ZrCl, neutral Cl-on-Zr antisite in a sheet, 36-atom cell, Zr-rich | PBEsol | defect formation energy: 3.07 eV
Ta5V5Si6 (tantalum vanadium silicide) (No. 38), neutral Ta monovacancy (v_Ta) (next to 5 Si, 6 Ta and 4 V), 32-atom supercell, elemental reference states | optPBE-vdW (remark: doubtful: it includes the strain energy of another functional's geometry) | defect formation energy: 2.32 eV
AlAs3In4P2 (No. 8), neutral Al antisite on the P site (Al_P) (next to 1 Al and 3 In), 30-atom supercell, elemental reference states | r2SCAN (remark: doubtful) | defect formation energy: 3.22 eV
Zr2N2O (C2/m), neutral N vacancy (5-fold site), 30-atom cell, from the pure elements | HSE06 (remark: doubtful: it includes the strain energy of another functional's geometry) | defect formation energy: 3.88 eV
SrCuNiF6 (strontium copper nickel fluoride) (No. 5), neutral interstitial F (F_i), 27-atom supercell, elemental reference states | PBEsol | defect formation energy: -1.11 eV
TiMo2NbC4 (titanium molybdenum niobium carbide) (No. 2), neutral Nb monovacancy (V_Nb), 32-atom supercell, elemental reference states | HSE06 (remark: doubtful: it includes the strain energy of another functional's geometry) | defect formation energy: 4.94 eV
Ca2Pt3Cu (R-3m), neutral Cu vacancy, 24-atom cell, from the pure elements | r2SCAN | defect formation energy: 1.28 eV
TaNb7 intermetallic (No. 139), neutral N in an interstitial position (N_i), supercell size: 32 atoms, chemical potential limit: Ta-rich | HSE06 (remark: doubtful: it includes the strain energy of another functional's geometry) | defect formation energy: -2.94 eV
YGaAl2 (P4/mmm), neutral Ga vacancy, 32-atom cell, from the pure elements | PET-OMat-S (machine-learned potential) | defect formation energy: 1.41 eV
HgBa2CuO4 (P4/mmm), neutral Hg-on-Ba antisite, 32-atom cell, from the pure elements | r2SCAN | defect formation energy: 6.59 eV
BaNi2Si (barium nickel silicide) (No. 194), neutral Ni monovacancy (V_Ni), 32-atom supercell, elemental reference states | LDA (remark: doubtful: it includes the strain energy of another functional's geometry) | defect formation energy: 1.21 eV
Nb4Pd5 intermetallic (No. 139), neutral Pd monovacancy (V_Pd) (next to 4 Nb and 8 Pd), supercell size: 27 atoms, chemical potential limit: Pd-rich | r2SCAN | defect formation energy: 2.02 eV
LaCo2Zn5 intermetallic (No. 71), neutral La monovacancy (V_La), 32-atom supercell, elemental reference states | PET-MAD-S 1.6 (machine-learned potential) | defect formation energy: 4.15 eV
α-cristobalite GeO2 (P41212), neutral H interstitial, 24-atom cell, O-rich | optB88-vdW (remark: doubtful: it includes the strain energy of another functional's geometry) | defect formation energy: 0.85 eV
Ga6PAs4Sb (Cm), neutral Ga vacancy (site 1 of 6), 36-atom cell, from the pure elements | r2SCAN | defect formation energy: 2.80 eV
CaScGa intermetallic (No. 129), neutral Ca monovacancy (V_Ca), 24-atom supercell, elemental reference states | vdW-DF-cx (remark: doubtful: it includes the strain energy of another functional's geometry) | defect formation energy: 2.71 eV